Within PET-MAD-S 1.6 (machine-learned potential), TiHf2GeO8 in P2 is found to have an average volume per atom of 12.4 A^3/atom.

ZrTiO4 in P-4m2 was studied in r2SCAN (remark: doubtful), where its conduction-band effective mass equals 1.15 m₀.